Ag4Au8Sb in Pmm2 by r²SCAN → average atomic basin volume of silver from Bader analysis 16.2 Å^3, average atomic basin volume of gold from Bader analysis 19.2 Å^3, average atomic basin volume of antimony from Bader analysis 26.8 Å^3